DFT results

Q: What does HISS give for a Sn–H defect pair (Sn_{Ga}–Hᵢ) in IGZO (InGaZnO₄) (P2/m) (cation-ordered structure, total magnetic moment 1 μB for q = +1 and 0 μB for q = 0, metastable configuration at q = 0) (remark: one charge is never the lowest (negative U); the pair isn't bound at some charges; one vibration describes it poorly; such values missed their lab check)?
A: The Huang–Rhys factor in charge state +1, starting from the geometry of charge state 0 is 63, the ħω_eff, charge state q = +1, along the +1/0 configuration coordinate is 22 meV, the ħω_eff, charge state q = 0, along the +1/0 configuration coordinate is 26 meV and the photoluminescence linewidth at 0 K for recombination of a valence-band hole with the defect in charge state 0 is 0.44 eV.